Simulation summary

Task: estimate the SCAN result for TiBrCl (space group No. 8) (remark: doubtful: it includes the strain energy of another functional's geometry).
Answer: E_mix (ref. TiCl₂ and TiBr₂, both R3m) 5.657 meV per atom